Computed values

compound; space group; case; method; result
Cs2NaLi3F6; C2; -; DFT-r2SCAN; "calculated density 4.055 g cm⁻³; average nearest-neighbor distance 2.102 Å; a 5.787 Å; lattice parameter b 10.37 Å; c 5.783 Å; β angle of the conventional unit cell 90.24 deg"
Cs2SeCl4Br2; I4/mmm; -; DFT-HSE06; incompressibility 9 GPa
BN; Fmm2; +1.8% shear strain between [001] and [010]; DFT (LDA); "elastic strain energy -0.034 meV/atom; σ_shear -0.073 GPa"
CsNaMgSe2; I-4m2; -; DFT (LDA); formation energy -1.30 eV per atom
KSrP; F-43m; -; vdW-DF2; "Voigt–Reuss–Hill shear modulus 13.95 GPa; modulus of elasticity (Hill average) 35.59 GPa; C11 53.87 GPa; C12 12.82 GPa; C44 10.72 GPa"
ordered Sc0.875Ga0.125N; Cmmm; -; PET-OMat-S (machine-learned potential); volume per atom 11.4 Å³ per atom
In2Pb; C2/m; -; PET-MAD-S 1.6 (machine-learned potential); frequency of the lowest Γ-point optical mode (negative values denote imaginary frequencies) 23.16 cm-1
Hf2Sn2O; P4/mmm; -; MACE-MPA-0 (machine-learned potential); incompressibility 101 GPa